Simulation summary

| Crystal | Symmetry | Functional | Result |
|---|---|---|---|
| Sn₅La₈As | I4̄, #82 | r2SCAN | resistivity times mean free path along worst axis 72.9 ×10⁻¹⁶ Ω m² |
| Pt₂TaTi | Cmmm, #65 | r2SCAN | mean Bader charge (Ti) 1.37 e; mean Bader charge (Ta) 1.18 e; mean Bader charge (Pt) -1.28 e |